[HSE06 hybrid DFT] GeSi3 in P-4m2, interstitial Al, an ordered alloy (remark: a further charge may be stable; a lower state may be missing; this method missed its lab check): maximum stable charge state = 1 e, lowest stable charge state = 0.00 e
[r2SCAN with HSE06 band edges] periclase (MgO), Zr replacing Mg (Zr_Mg): maximum stable charge state = 2 e, lowest stable charge state = 0.00 e
[r2SCAN with HSE06 band edges] alpha-AlF3 in R-3c, interstitial Ru (remark: a lower state may be missing; the carriers may be the host's own; a charge may not be stable; the guest may have taken a host atom's site; a further charge may be stable): maximum stable charge state = 4 e
[DD-RSH-CAM] C-type Dy2O3, Zr replacing Dy (Zr_Dy), site 8a, first coordination shell 6 × O, average site–O distance 2.28 Å (remark: a lower state may be missing; a further charge may be stable; this method missed its lab check): maximum stable charge state = 1 e, lowest stable charge state = -1 e
[HSE06 hybrid DFT] zinc blende GaAs, Rh replacing Ga (Rh_Ga): maximum stable charge state = 1 e
[r2SCAN with HSE06 band edges] diamond-cubic Ge, substitutional In (In_Ge) (remark: this method missed its lab check): maximum stable charge state = 0.00 e, lowest stable charge state = -1 e
[r2SCAN+rVV10 with HSE06 band edges] α-As2Te3 in C2/m, interstitial H (remark: a lower state may be missing; this method missed its lab check): maximum stable charge state = 1 e, lowest stable charge state = -1 e
[DD-RSH-CAM] tetragonal SnO, Mg in an interstitial position (Mg_i) (remark: a lower state may be missing; a further charge may be stable; a charge may not be stable; this method missed its lab check): maximum stable charge state = 2 e
[r2SCAN with HSE06 band edges] rutile MgF2 in P42/mnm, #136, Mo replacing Mg (Mo_Mg) (remark: a further charge may be stable; the carriers may be the host's own; a charge may not be stable): maximum stable charge state = 3 e
[HSE06 hybrid DFT] cuprite (Cu2O), Fe replacing Cu (Fe_Cu) (remark: this method missed its lab check): maximum stable charge state = 1 e, lowest stable charge state = 0.00 e
[DD-RSH-CAM] t-ZrO2, H in an interstitial position (H_i) (remark: this method missed its lab check): maximum stable charge state = 1 e, lowest stable charge state = -1 e
[r2SCAN with HSE06 band edges] ceria (CeO2) in Fm-3m, interstitial Mg (remark: a lower state may be missing; a further charge may be stable): maximum stable charge state = 2 e, lowest stable charge state = 0.00 e
[r2SCAN with HSE06 band edges] 4H-SiC, As replacing Si (As_Si), site 2a, first coordination shell 4 × C, average site–C distance 1.88 Å (remark: this method missed its lab check): maximum stable charge state = 1 e, lowest stable charge state = 0.00 e
[r2SCAN+rVV10 with HSE06 band edges] rhombohedral Bi2Te3 in R-3m, #166, F in an interstitial position (F_i) (remark: a lower state may be missing; this method missed its lab check): maximum stable charge state = 1 e, lowest stable charge state = -1 e
[r2SCAN with HSE06 band edges] anatase (TiO2), F in an interstitial position (F_i) (remark: a lower state may be missing; a charge may not be stable; the carriers may be the host's own): maximum stable charge state = 3 e
[DD-RSH-CAM] zinc blende GeSi in F-43m, #216, Li replacing Si (Li_Si) (remark: a further charge may be stable; a charge may not be stable): maximum stable charge state = 1 e